Simulation summary

BaSrCaMg (space group Pmm2, no. 25), 3/3 superlattice by GGA-PBEsol -> mean interatomic distance between strontium and its 13 nearest neighbouring atoms 4.029 Å